DFT results

## δ-Al3Ni2, (0001) facet, 14.7 Å film
PBE+D2 results
density of states within about 0.2 eV of the Fermi level: 0.262 states/eV per atom

## Sc2Al3In3O12 (R3, No. 146)
DFT-LDA results
computed band gap: 3.05 eV

## TaNbO5 (Pm), Ti substituting for Nb, 1 in 4
PET-MAD-S 1.6 (machine-learned potential) results
substitution energy: 0.85 eV

## WMoTe4 (C2/m, No. 12), atomically thin sheet, 3 layers
HSE06@PBE results
ionization energy: 4.71 eV

## RbAg2I3 (Cmcm, No. 63)
GGA-PBEsol results
hole mass (harmonic mean over directions): 0.664 m_e
shear modulus (Hill average): 5.95 GPa
Young's modulus (Hill average): 15.45 GPa
highest zone-centre vibration of the computed cell: 158.6 cm⁻¹
Poisson's ratio (Hill average): 0.299
longitudinal speed of sound in a polycrystal: 2.020 km/s

## dibasic lead sulfate (Pb3SO6) (P21/m, No. 11), atomically thin sheet, 1 layer
rev-vdW-DF2 results
formation energy: -1.40 eV per atom

## Hg4ZnSeTe4 (R3m), (11-20) surface, 6.7 Å film
DFT-LDA results
remark: doubtful: it includes the strain energy of another functional's geometry
surface energy: 0.28 J/m²

## thallium metavanadate (TlVO3) (Pbcm, No. 57), (0 1 0) facet, 5.5 Å film
r²SCANh results
ionization energy: 7.97 eV

## tantala (Ta2O5) (Cmmm, No. 65), (0 1 0) facet, 6.5 Å film
r2SCAN meta-GGA results
ionization energy: 5.87 eV

## alpha-germanium monotelluride (R3m, No. 160), neutral germanium-on-tellurium antisite, 32-atom cell, Ge-rich
MACE-MPA-0 (machine-learned potential) results
formation energy: 1.02 eV

## GaAlN2 (Cm, No. 8), neutral missing aluminum atom (site 1 of 3), 36-atom cell, from the pure elements
PET-OMat-S (machine-learned potential) results
formation energy: 9.20 eV

## Hg5Se2Te3 (C2, No. 5)
PET-OMat-S+D3(BJ) (machine-learned potential) results
formation energy: -0.11 eV per atom